DFT results

crystal  space group  system  functional  remark  result  measured
In6Cu2O5Br5  Cmcm  -  DFT-r2SCAN  -  smallest principal value of ħω_p 0.18 eV; middle principal plasma frequency normalised by the highest 0.71; fraction of incident solar radiation absorbed by a flat surface 70 %; visible light transmission (VLT) at 200 nm film thickness 1 %; LSPR quality factor −ε′/ε″ (λ = 555 nm) 0.00; reflectance at 555 nm 18 %  -
Mn2CdPb2Se3Br4  C2/m  -  HSEsol  -  calculated min. direct gap 2.84 eV; density 6.39 g/cm^3; energy above the convex hull of competing phases 53 meV per atom  -
sulvanite-type copper vanadium telluride  -  temperature: 300, bands: hse06, carriers: electrons, doping: 19  perturbation theory (r2SCAN)  -  ε∞ used in AMSET 10.7  -
Ca3As2O6  P21/c  -  G0W0 with spin-orbit coupling  -  calculated E_gap 5.97 eV  -
GaCdAsS  Pca21  -  r2SCAN+rVV10  -  magnetization M 0.00 μB per atom  -
alpha-molybdenum(VI) oxide  -  -  r2SCAN+U  -  density 4.61 g/cm^3; energy above the convex hull of competing phases 29 meV per atom  density 4.692 g/cm³ (orthorhombic)
Pt2Na3  R-3c  -  DFT-r2SCAN  the magnetic order is undecided  magnetization M 0.00 μB per atom  -
PbSn2TeSe2  Pnma  -  DFT-HSE06  -  calculated min. direct gap 0.86 eV  -
Zr3Mg4Y  Im-3m  -  DFT-r2SCAN  -  shear elastic modulus 31 GPa; Young's modulus E 80 GPa  -
ordered Mg0.75Cd0.25S  Pm-3m  -  DFT-HSE06  -  calculated min. direct gap 2.31 eV; density 3.54 g/cm^3; energy above the convex hull of competing phases 57 meV per atom  -
VTa2O6  Pbcn  temperature: 300  r2SCAN+U  without scattering by spins  r2SCAN+U Boltzmann-transport lattice thermal conductivity κl along the highest-κ direction at 300 K 9.95 W/m-K; r2SCAN+U BTE mean phonon thermal conductivity at 300 K neglecting phonon-isotope scattering 7.71 W/m-K; r2SCAN+U phonon thermal conductivity in the a direction at 300 K from Boltzmann transport theory 5.88 W/m-K; b-axis κL at 300 K from the phonon BTE with r2SCAN+U 7.25 W/m-K; r²SCAN+U Boltzmann transport lattice thermal conductivity κ_lat along [001] at 300 K 9.95 W/m-K  -
Sn2TiSiO6  R3m  -  DFT-HSE06  -  calculated E_gap 1.73 eV  -